Simulation summary

| Formula | Symmetry | Theory | Result |
|---|---|---|---|
| Tm2ZrO5 | Cmcm | r2SCAN0 | electronic dielectric constant 3.31; frequency of the softest optical mode at the Brillouin-zone center 88 cm^-1; maximum phonon frequency ω_max at Γ (with NAC) 803 cm^-1 |
| Th(CN2)2 | Fddd | HSE06 | calculated direct band gap 4.56 eV |